B2GP-PLYP-D3(BJ)//ωB97X-D3(BJ) run on gaseous TiCl3(OCH2CF3), name: trichloro(2,2,2-trifluoroethoxo)titanium (remark: not checked against measurements) finished: vertical ionization potential = 11.35 eV, AIE (cation rearranges) = 10.70 eV, electron affinity (vertical) = 1.61 eV, EA_ad = 2.42 eV, VDE (anion) = 2.99 eV
PBE0-D3(BJ)//ωB97X-D3(BJ) run on gaseous Ge2H6, name: digermane finished: vertical ionization potential = 10.22 eV
r2SCAN-D4//ωB97X-D3(BJ) run on gaseous SnH3(NiPr2), name: (diisopropylamido)trihydridotin (remark: not checked against measurements) finished: vertical ionization potential = 7.32 eV, adiabatic ionization energy (AIE) = 6.88 eV
CCSD(T)//ωB97X-D3(BJ) run on gaseous RuI(CO)3, name: tricarbonyliodoruthenium (remark: not checked against measurements) finished: vertical ionization potential = 8.45 eV, adiabatic ionization energy (AIE) = 7.79 eV, EA_ad = 3.01 eV
r2SCAN-D4//ωB97X-D3(BJ) run on gaseous HfMe2, name: dimethylhafnium (remark: not checked against measurements; the spin-orbit correction may lower a closed shell slightly too much) finished: vertical ionization potential = 6.53 eV, adiabatic ionization energy (AIE) = 6.23 eV, electron affinity (vertical) = 0.40 eV, EA_ad = 0.42 eV
CCSD(T)//ωB97X-D3(BJ) run on gaseous InEt2, name: diethylindium (remark: not checked against measurements) finished: vertical ionization potential = 6.57 eV, adiabatic ionization energy (AIE) = 5.70 eV, electron affinity (vertical) = 0.92 eV, EA_ad = 1.35 eV, VDE (anion) = 1.55 eV
PBE0-D3(BJ)//ωB97X-D3(BJ) run on gaseous Zn(SiMe3), name: (trimethylsilyl)zinc (remark: not checked against measurements) finished: vertical ionization potential = 6.26 eV, adiabatic ionization energy (AIE) = 5.94 eV, electron affinity (vertical) = 0.49 eV, EA_ad = 0.76 eV, VDE (anion) = 0.98 eV
ωB97M-V//ωB97X-D3(BJ) run on gaseous AlCl(OMe), name: chloro(methoxo)aluminium (remark: not checked against measurements) finished: vertical ionization potential = 8.48 eV, adiabatic ionization energy (AIE) = 7.21 eV, electron affinity (vertical) = 1.54 eV, EA_ad = 2.06 eV, VDE (anion) = 2.52 eV